Compound	System	Method	Remark	Result
Zr(OH)3–OZr(OH)3 + H3O⁺(aq) (Zr–O acid hydrolysis, ZrO2 cluster model)	2 more waters included explicitly, 1 mol dm⁻³ etchant, proceeds by hydrolysis	PBE0-D3(BJ)/SMD//B3LYP-D4	this method missed its lab check; the metal has fewer neighbors than in many solids, so may react far more easily than its film; the metal may hold too few waters; ωB97M-V's barriers on metals are below measured ones; forms with a further bridge, which can be much lower, were left out	Gibbs energy barrier at 25 °C (largest rise from the reactants or any minimum reached first) 39.4 kJ/mol; log10 of the Eyring rate per bond in s⁻¹ (25 °C, 1 mol/L of etchant) 5.9
interstitial Ag in a-SiN:H with 20 at.% H	net charge 0, mean of per-cell minimum-energy sites	r2SCAN	this method missed its lab check; the glass is a bond-switching model	distance from Ag to its nearest atom 2.34 Å